DD-r2SCANH with spin-orbit coupling predicts that scheelite LuVO4 has a theoretical E_gap of 4.81 eV. In the lab, LuVO4 (I41/amd) shows a band gap of 3.8 eV (single crystal).
PBEsol with the coupling to phonons predicts that CoPd2Te2 [C2] has a linear specific heat coefficient of 12.49 mJ/(mol K²).
r2SCAN+U predicts that Fe2 O5 V1 [C2/c, #15] has a K0 of 207 GPa.
DFT-r2SCAN predicts that Al4 Pt2 Sc1 [R-3m, #166] has an E_form of -1.02 eV/atom.
DFT-r2SCAN gives Ca1 Cl6 Hg2 [P-31m, #162] a total magnetic moment per atom of 0.00 μB per atom.
DFT-r2SCAN gives O7 V2 Zn2 [P-1, #2] a mass per unit volume of 4.22 g/cm3, a decomposition energy (negative if stable) of 13 meV/atom and an energy of cohesion of 5.16 eV/atom.
r2SCAN+rVV10 predicts that GeS2 [I-42d] has a shear modulus of 9 GPa and an E of 24 GPa. When GeS2 (amorphous) is measured, the shear modulus is 6.06 GPa (glass, listed for glass transition range) and the Young's modulus is 20 GPa.
r2SCAN+rVV10 gives PtGaTaTe5 [C2/m] a total magnetic moment per atom of 0.00 μB per atom.
DFT-r2SCAN predicts that La3 N6 Ti2 [I4/mmm, #139] has a mass per unit volume of 6.19 g/cm3, a decomposition energy (negative if stable) of -62 meV/atom, an energy of cohesion of 6.17 eV/atom and a D(EF) of 0.24 per eV per atom.
r2SCAN with spin-orbit coupling in second variation predicts that Cr1 I1 Po1 [P2_1/m, #11] has an orbital magnetic moment of the most magnetic atom (r2SCAN) of 0.058 μB.
r2SCAN+U gives O2 Sr1 Zn1 [Pnma, #62] an E_form of -2.40 eV/atom.
r2SCAN+rVV10 predicts that Al2NbVTe6 [P-1] has an E_form of -0.52 eV/atom.
r2SCAN+rVV10 gives Ag2 Se5 Ta2 [P1, #1] an E_form of -0.59 eV/atom.
DFT-HSE06 predicts that ZnWN2 [P63/mmc] has a theoretical minimum direct band gap of 2.39 eV.
DFT-r2SCAN gives HgGaAsPo [P3m1] a mass per unit volume of 7.71 g/cm3, a decomposition energy (negative if stable) of 162 meV/atom, an energy of cohesion of 2.18 eV/atom and a D(EF) of 0.14 per eV per atom.
r2SCAN+U+rVV10 gives Ag1 Fe1 O4 Se1 [P2_1/c, #14] a mean atomic volume of 12.7 Å^3/atom.